Compound	Space group	Functional	Theoretical excess of the least direct gap over the band gap in mBJ [eV]
tetragonal BaLa2Ta2N6	I4/mmm, no. 139	mBJ	0.00
orthorhombic BaCrN2	Cmce, no. 64	mBJ	0.00